hexagonal zirconium(IV) selenide in P6₃mc | r²SCAN+D3(BJ) | G_VRH: 20.27 GPa | E_Hill: 50.64 GPa | elastic constant C11: 117.1 GPa | elastic constant C12: 24.69 GPa | elastic constant C13: 9.05 GPa
tetragonal PrAuAl₃ in I4mm | LDA+U | density of states N(E) averaged over approximately EF ± 0.2 eV: 1.257 states/eV per atom | near-EF spin polarization: 72.64 % | highest spin magnetic moment among all atomic sites: 2.193 Bohr magnetons
tetragonal TiAg₃ in P4/nmm | DFT (r2SCAN) | V/N: 17.2 Å³/atom
orthorhombic NiPt₂AgAl₄ in Pmmm | DFT (PBEsol) | ΔHf: -0.64 eV/atom
cubic zinc(II) selenide, under +1.2% shear between [110] and [001] | WC | E_strained − E_unstrained: 0.255 meV per atom | shear component of the stress tensor: 0.387 GPa
orthorhombic SnSi₅C₂ in Pmm2, under +5.4% shear between [010] and [100] | sX-LDA | density of states N(E) averaged over approximately EF ± 0.2 eV: 0.247 states/eV per atom
tetragonal Hf₃SnO₈ in P4̄m2 | DFT (PBEsol) | V/N: 11.0 Å³/atom
Hf2MoSiC4 in P3m1, P3m1 order with 30% unlike pairs | DFT (r2SCAN) | density of states N(E) averaged over approximately EF ± 0.4 eV: 0.319 states/eV per atom | configurational energy relative to the ordered P3m1 structure containing 40% unlike pairs: 7.200 meV per atom
monoclinic C₄H₇BrClNS₂ in Cc, P = 0.5 GPa | rVV10 | V/N: 12.5 Å³/atom
orthorhombic AgPS in Pnma, P = 2 GPa | DFT (PBEsol) | V/N: 19.5 Å³/atom
hexagonal strontium nickelate, +3% uniaxial deformation along [11̄00], cell otherwise fixed | r²SCAN+rVV10 (remark: doubtful) | mh* (harmonic average over directions): 3.837 m_e
tetragonal K₂CaTa₂O₇ in I4/mmm | DFT (r2SCAN) (remark: doubtful) | mh* (harmonic average over directions): 2.007 m_e